| Formula | System | Theory | Remark | Result |
|---|---|---|---|---|
| polar orthorhombic (Pca21) HfO2 with La on 6.25% of the cation sites and compensating vacancies on 1.56% of the O sites | (111) film at -2% biaxial strain, one quasi-random Hf30La2O63 cell | r2SCAN+rVV10 | - | Z*(La), mean 4.32 e; Z*(Hf), mean 5.18 e; Z*(O), mean -2.60 e |
| Hf₀.₅Zr₀.₅O₂ in the tetragonal P42/nmc structure with La replacing 6.25% of the cations, charge-balanced by vacancies on 1.56% of the O sites | in-plane cell vectors of the polar phase's (001) plane scaled by -3% biaxial strain, own orientation of lowest energy, one special quasi-random Hf₁₅Zr₁₅La₂O₆₃ cell | r2SCAN+rVV10 | the tetragonal cell is distorted, and is tetragonal only on average | Z*(La), mean 4.28 e; Z*(Hf), mean 5.26 e; Z*(Zr), mean 5.36 e; Z*(O), mean -2.66 e |